Q: What does PBEsol give for TiRuAl [P-62m]?
A: The formation energy is -0.54 eV per atom.

Task: estimate the r2SCAN+SOC result for Ge4Pb7Si [P3m1].
Answer: formation energy 0.29 eV per atom

Task: estimate the HSE06 result for CsSnAlF6 [P1] (remark: doubtful: it includes the strain energy of another functional's geometry).
Answer: formation energy -3.08 eV per atom

Q: What does r2SCAN give for BaCaOS [P63mc]?
A: The formation energy is -2.61 eV per atom.

Task: estimate the PET-MAD-S 1.6 (machine-learned potential) result for CdF6NaRb2 [Fm-3m].
Answer: formation energy -2.59 eV per atom

Task: estimate the PBEsol result for AuPdRhZr [Pmmm].
Answer: formation energy -0.75 eV per atom

Task: estimate the optB88-vdW result for NNaSr [Cmcm].
Answer: formation energy -0.31 eV per atom

Task: estimate the BEEF-vdW result for InLaSnSr [F-43m].
Answer: formation energy -0.53 eV per atom

Task: estimate the rev-vdW-DF2 result for Zn2GeTe4 [I-42m].
Answer: formation energy -0.24 eV per atom

Task: estimate the HSE06 result for MgPbSe2 [P-3m1].
Answer: formation energy -0.93 eV per atom

Q: What does optB86b-vdW give for Li3O4Ta [I-42m]?
A: The formation energy is -2.62 eV per atom.

Q: What does SG4 give for Ag2Ga2HfIr2Ti [P-4m2]?
A: The formation energy is -0.41 eV per atom.

Task: estimate the MS1 result for HfSn2S5Se [Cm] (remark: doubtful: it includes the strain energy of another functional's geometry).
Answer: formation energy -0.74 eV per atom

Q: What does LDA give for Ba3SrZn2P2Sb2 [Pm] (remark: doubtful: it includes the strain energy of another functional's geometry)?
A: The formation energy is -0.89 eV per atom.

Q: What does SevenNet-0 (machine-learned potential) give for ZrCuSiAs-type AsLaOZn?
A: The formation energy is -1.90 eV per atom.

Task: estimate the HSE06 result for Mg2O3Zn [Immm].
Answer: formation energy -2.38 eV per atom